[LDA on r2SCAN+rVV10 geometries] a free-standing (100) film of 6 cation layers cut from monoclinic (P21/c) ZrO2, at -1.5% biaxial strain, bare (remark: not checked against measurements): surface energy (mean of both faces, relative to the equally strained crystal) = 1.87 J/m2, energy relative to the bulk monoclinic (P21/c) phase without strain = 520.5 meV per cation, energy of the equally strained crystal that it was cut from relative to the bulk monoclinic (P21/c) phase without strain = -3.2 meV per cation, magnitude of the difference between its faces' vacuum levels = 0.00 eV
[LDA on r2SCAN+rVV10 geometries] a free-standing (111) film of 5 cation layers cut from cubic P-43m HfO2, bare, held to its symmetry (remark: not checked against measurements; keeps its phase only while its symmetry is held): surface energy (mean of both faces) = 1.42 J/m2, energy relative to the bulk monoclinic (P21/c) phase = 522.0 meV per cation, magnitude of the difference between its faces' vacuum levels = 0.05 eV
[r2SCAN on r2SCAN+rVV10 geometries] free-standing (111) slab of monoclinic (P21/c) Hf₀.₅Zr₀.₅O₂ with 2 cation layers, alternating Hf and Zr planes, 4 O per surface per 49 Å² cell replaced by 2 F each (remark: not checked against measurements; it may have no barrier to the lower form; only metastable): surface energy (mean of both faces, relative to the crystal and free HF and H2O at 0 K) = -0.88 J/m2, energy relative to the bulk monoclinic (P21/c) phase and free HF and H2O at 0 K = -668.8 meV per cation, energy change from the bare film (per O replaced by 2 F, taking up HF and giving off H2O, negative if favorable) = -1.725 eV, magnitude of the difference between its faces' vacuum levels = 0.03 eV